{"compound": "orthorhombic HfTa2VO8", "space_group": "C222, #21", "method": "DFT-PBEsol", "net magnetization [μ_B/atom]": 0.21}
{"compound": "tetragonal Tl2NiCl5", "space_group": "I4mm, #107", "method": "DFT-r2SCAN", "ρ [g/cm^3]": 4.751, "average nearest-neighbor distance ⟨dNN⟩ [Å]": 2.496, "a [Å]": 6.993, "cell parameter along the c axis [Å]": 9.216, "average Tl-site bond length (10 nearest neighbors) [Å]": 3.414}
{"compound": "orthorhombic Ta3W2Nb3", "space_group": "Imm2, #44", "method": "DFT-r2SCAN", "volume per atom [Å³ per atom]": 17.4}
{"compound": "orthorhombic MgCdCu2O4", "space_group": "Cmmm, #65", "method": "DFT (LDA)", "remark": "doubtful: it includes the strain energy of another functional's geometry", "E_form [eV per atom]": -1.40}
{"compound": "cubic trisodium phosphide", "space_group": "Pm-3m, #221", "method": "DFT-PBEsol", "E_form [eV per atom]": -0.20, "expt.": "Na3P (Na3As type, P63/mmc): formation enthalpy = -32 kcal/mol"}
{"compound": "hexagonal TaWIr6", "space_group": "P-6m2, #187", "system": "+2% equibiaxial strain in (0001), other strain components zero", "method": "DFT-r2SCAN", "average nearest-neighbor distance ⟨dNN⟩ [Å]": 2.744, "shortest Ta nearest-neighbour distance [Å]": 2.769, "largest Ta–ligand distance in the first coordination shell [Å]": 2.825}
{"compound": "orthorhombic strontium tin oxide", "space_group": "Imma, #74", "method": "DFT-PBEsol", "CBM effective mass [m_0]": 0.35}
{"compound": "rhombohedral SrAl2PbO6", "space_group": "R32, #155", "method": "optB88-vdW", "remark": "doubtful: the gap is so narrow that the bands may be crossed or inverted", "calculated minimum direct energy gap [eV]": 0.033}
{"compound": "tetragonal IrGa4Al", "space_group": "I4/mcm, #140", "system": "biaxial ε∥ = -3.6%, (001) plane", "method": "DFT-PBEsol", "average DOS within approximately ±0.4 eV of the Fermi level [states/eV per atom]": 0.364, "E_strain [meV per atom]": 23.68, "mean in-plane stress σ∥ (positive = tensile) [GPa]": -7.066}
{"compound": "cubic Cs2LiRhF6", "space_group": "Fm-3m, #225", "system": "in the Rb2LiRhF6 lattice", "method": "DFT-PBEsol", "median energy of optical transitions [eV]": 11.66}
{"compound": "CrMnPt4Al2", "space_group": "P4/mmm", "method": "DFT-r2SCAN", "remark": "not the ground state", "stiffness matrix element C13 [GPa]": 161.0, "stiffness matrix element C33 [GPa]": 272.2, "stiffness matrix element C44 [GPa]": 104.0, "maximum site-projected spin moment [μB]": 4.083, "orbital moment of the most magnetic element [μB]": 0.038, "νH": 0.317}
{"compound": "Mn3Fe2Co3", "space_group": "Pmm2", "method": "DFT-r2SCAN", "remark": "doubtful", "net magnetization [μ_B/atom]": 0.22}
{"compound": "triclinic C32H34N2O2Se2", "space_group": "P-1, #2", "method": "MS0", "CBM effective mass [m_0]": 2.87}
{"compound": "tetragonal TaMnPd6", "space_group": "P4/mmm, #123", "system": "at 15 gigapascals", "method": "DFT-HSE06", "net magnetization [μ_B/atom]": 0.58}
{"compound": "tetragonal TiNbAu8Ag2", "space_group": "P4/mmm, #123", "method": "DFT-PBEsol", "volume per atom [Å³ per atom]": 16.8}
{"compound": "VCoGe2", "space_group": "P4/nmm", "system": "-0.5% biaxial strain in the (001) plane", "method": "DFT-HSE06", "average DOS within approximately ±0.2 eV of the Fermi level [states/eV per atom]": 0.406, "E_strain [meV per atom]": 0.588, "mean in-plane stress σ∥ (positive = tensile) [GPa]": -1.655}
{"compound": "tetragonal HgGa6Al", "space_group": "P4/mmm, #123", "system": "at 10 gigapascals", "method": "OFR2", "remark": "doubtful", "average DOS within approximately ±0.2 eV of the Fermi level [states/eV per atom]": 0.302}
{"compound": "Ta2Ru", "space_group": "C2/m", "system": "-2.4% uniaxial strain along [100]", "method": "DFT-HSE06", "average DOS within approximately ±0.2 eV of the Fermi level [states/eV per atom]": 0.515, "E_strain [meV per atom]": 7.235, "uniaxial stress (tension positive) [GPa]": -5.440}
{"compound": "tetragonal LaCoAs2", "space_group": "P4/nmm, #129", "system": "in the LaCoSb2 lattice", "method": "WC", "calculated band gap [eV]": 0.00}
{"compound": "rhombohedral copper aluminum selenide", "space_group": "R3m, #160", "method": "RPA@r2SCAN", "E_form [eV per atom]": -0.73}
{"compound": "C4F6", "space_group": "R-3m", "system": "at 4.5 GPa", "method": "rVV10", "remark": "doubtful", "hole effective mass mh* harmonically averaged over directions [m_0]": 4.883}
{"compound": "tetragonal Y4CSn2", "space_group": "I4/mmm, #139", "method": "DFT-HSE06", "remark": "doubtful: it includes the strain energy of another functional's geometry", "E_form [eV per atom]": -0.85}
{"compound": "tetragonal Fe2NiZnN", "space_group": "P4/mmm, #123", "method": "AM05", "net magnetization [μ_B/atom]": 0.78}
{"compound": "Ca2Pd2GaSn3", "space_group": "Cm", "method": "DFT-r2SCAN", "average DOS within approximately ±0.2 eV of the Fermi level [states/eV per atom]": 0.341}
{"compound": "orthorhombic TaCoSe5", "space_group": "Cmcm, #63", "system": "ε = +2.25% along [100], all other strain components zero", "method": "rVV10", "average DOS within approximately ±0.4 eV of the Fermi level [states/eV per atom]": 0.778, "E_strain [meV per atom]": 4.159, "uniaxial stress (tension positive) [GPa]": 2.578}
{"compound": "LiCa2AgP2", "space_group": "P-6m2", "method": "SOGGA11", "remark": "doubtful", "static k value": 32.7}
{"compound": "monoclinic Sr2SnH8", "space_group": "C2/m, #12", "method": "DFT-PBEsol", "volume per atom [Å³ per atom]": 14.3}
{"compound": "rhombohedral Au2InSn4", "space_group": "R-3m, #166", "method": "DFT-PBEsol", "volume per atom [Å³ per atom]": 25.2}
{"compound": "trigonal SrMg2Sb2O8", "space_group": "P-3, #147", "system": "in the SrMg2P2O8 lattice", "method": "DFT-PBEsol", "remark": "doubtful", "hole effective mass mh* harmonically averaged over directions [m_0]": 5.148}
{"compound": "hexagonal NbW3S4Se4", "space_group": "P-6m2, #187", "method": "rev-vdW-DF2", "average DOS within approximately ±0.4 eV of the Fermi level [states/eV per atom]": 0.243}
{"compound": "orthorhombic Sn2N2BrI", "space_group": "Pmm2, #25", "method": "rev-vdW-DF2", "remark": "doubtful", "hole effective mass mh* harmonically averaged over directions [m_0]": 0.484}
{"compound": "monoclinic Cd4S2SeTe", "space_group": "C2, #5", "method": "PET-MAD-S 1.6+D3(BJ) (machine-learned potential)", "B0 [GPa]": 52}